Simulation summary

According to LDA, ordered AlAs0.4P0.2Sb0.4 (#5) (remark: doubtful: it includes the strain energy of another functional's geometry) has an excess enthalpy over a mechanical mixture of C2 Al5As3Sb2 and C2 Al5P3Sb2 of 0.697 meV/atom.